DFT results

Task: estimate the r2SCAN meta-GGA result for RhSr2F7 [P2_1/c].
Answer: mean phonon frequency (Sr) 135 cm-1, mean phonon frequency (Rh) 254 cm-1 and mean phonon frequency (F) 294 cm-1

Q: What does r2SCAN meta-GGA give for YSAG (yttrium scandium aluminum garnet)?
A: The mean phonon frequency (Y) is 182 cm-1, the mean phonon frequency (Sc) is 306 cm-1, the mean phonon frequency (Al) is 473 cm-1 and the mean phonon frequency (O) is 459 cm-1.

Q: What does r2SCAN meta-GGA give for nickel hydrogencyanamide (NiC2N4H2) [Pnnm]?
A: The mean phonon frequency (Ni) is 204 cm-1, the mean phonon frequency (C) is 847 cm-1, the mean phonon frequency (N) is 600 cm-1 and the mean phonon frequency (H) is 1665 cm-1.

Q: What does r2SCAN+U give for lithium ferrite (LiFe5O8) [P4_332]?
A: The mean phonon frequency (Li) is 352 cm-1, the mean phonon frequency (Fe) is 259 cm-1 and the mean phonon frequency (O) is 439 cm-1.

Q: What does r2SCAN meta-GGA give for SnSc2MgO6 [R3]?
A: The mean phonon frequency (Mg) is 310 cm-1, the mean phonon frequency (Sc) is 287 cm-1, the mean phonon frequency (Sn) is 210 cm-1 and the mean phonon frequency (O) is 440 cm-1.

Q: What does r2SCAN meta-GGA give for PrPS4 [I41/acd]?
A: The mean phonon frequency (Pr) is 104 cm-1, the mean phonon frequency (P) is 416 cm-1 and the mean phonon frequency (S) is 244 cm-1.

Task: estimate the r2SCAN+rVV10 result for germanium monotelluride (GeTe) [Pnma].
Answer: mean phonon frequency (Ge) 124 cm-1 and mean phonon frequency (Te) 99 cm-1

Q: What does r2SCAN meta-GGA give for BaYInO4 [P21/c]?
A: The mean phonon frequency (Ba) is 102 cm-1, the mean phonon frequency (Y) is 189 cm-1, the mean phonon frequency (In) is 181 cm-1 and the mean phonon frequency (O) is 363 cm-1.

Q: What does r2SCAN meta-GGA give for Mg2ZnF6 [P-3m1]?
A: The mean phonon frequency (Mg) is 349 cm-1, the mean phonon frequency (Zn) is 182 cm-1 and the mean phonon frequency (F) is 311 cm-1.

Q: What does r2SCAN+rVV10 give for InBiTe [Pnma]?
A: The mean phonon frequency (Bi) is 77 cm-1, the mean phonon frequency (In) is 108 cm-1 and the mean phonon frequency (Te) is 98 cm-1.

Task: estimate the r2SCAN meta-GGA result for PtZnSr2O6 [R-3].
Answer: mean phonon frequency (Sr) 121 cm-1, mean phonon frequency (Zn) 173 cm-1, mean phonon frequency (Pt) 194 cm-1 and mean phonon frequency (O) 368 cm-1

Q: What does r2SCAN meta-GGA give for BaLa2IrO6(O2) [P2/m]?
A: The mean phonon frequency (Ba) is 98 cm-1, the mean phonon frequency (La) is 131 cm-1, the mean phonon frequency (Ir) is 195 cm-1 and the mean phonon frequency (O) is 396 cm-1.

Q: What does r2SCAN meta-GGA give for hexagonal tungsten carbide?
A: The mean phonon frequency (W) is 211 cm-1 and the mean phonon frequency (C) is 638 cm-1.

Q: What does r2SCAN+U give for FeMgP4O12 [C2/c]?
A: The mean phonon frequency (Mg) is 310 cm-1, the mean phonon frequency (Fe) is 211 cm-1, the mean phonon frequency (P) is 645 cm-1 and the mean phonon frequency (O) is 535 cm-1.

Task: estimate the r2SCAN meta-GGA result for GaMgSb [Pnma].
Answer: mean phonon frequency (Mg) 182 cm-1, mean phonon frequency (Ga) 81 cm-1 and mean phonon frequency (Sb) 90 cm-1

Task: estimate the r2SCAN meta-GGA result for SrGeWO6 [P312].
Answer: mean phonon frequency (Sr) 123 cm-1, mean phonon frequency (Ge) 266 cm-1, mean phonon frequency (W) 179 cm-1 and mean phonon frequency (O) 469 cm-1

Task: estimate the r2SCAN meta-GGA result for Zr3Tl2OF12 [R-3m].
Answer: mean phonon frequency (Tl) 46 cm-1, mean phonon frequency (Zr) 243 cm-1, mean phonon frequency (O) 495 cm-1 and mean phonon frequency (F) 296 cm-1

Task: estimate the r2SCAN+rVV10 result for fluorite-type strontium chloride [Fm-3m].
Answer: mean phonon frequency (Sr) 108 cm-1 and mean phonon frequency (Cl) 155 cm-1

Q: What does r2SCAN meta-GGA give for PrBS3 [Pna2_1]?
A: The mean phonon frequency (Pr) is 104 cm-1, the mean phonon frequency (B) is 629 cm-1 and the mean phonon frequency (S) is 250 cm-1.

Q: What does r2SCAN+rVV10 give for AgLaBaTe2Se [Cmcm]?
A: The mean phonon frequency (Ag) is 81 cm-1, the mean phonon frequency (Ba) is 77 cm-1, the mean phonon frequency (La) is 105 cm-1, the mean phonon frequency (Te) is 96 cm-1 and the mean phonon frequency (Se) is 130 cm-1.

Q: What does r2SCAN+U give for BaNiP2O8 [P-3]?
A: The mean phonon frequency (Ba) is 91 cm-1, the mean phonon frequency (Ni) is 362 cm-1, the mean phonon frequency (P) is 610 cm-1 and the mean phonon frequency (O) is 510 cm-1.

Q: What does r2SCAN meta-GGA give for YRbO2 [R-3m]?
A: The mean phonon frequency (Rb) is 98 cm-1, the mean phonon frequency (Y) is 189 cm-1 and the mean phonon frequency (O) is 351 cm-1.

Q: What does r2SCAN meta-GGA give for barium bromate (Ba(BrO3)2) [C2/c]?
A: The mean phonon frequency (Ba) is 95 cm-1, the mean phonon frequency (Br) is 256 cm-1 and the mean phonon frequency (O) is 396 cm-1.

Task: estimate the r2SCAN+rVV10 result for C16H14K2N6O5 [C2].
Answer: mean phonon frequency (K) 123 cm-1, mean phonon frequency (C) 874 cm-1, mean phonon frequency (O) 444 cm-1, mean phonon frequency (N) 749 cm-1 and mean phonon frequency (H) 1665 cm-1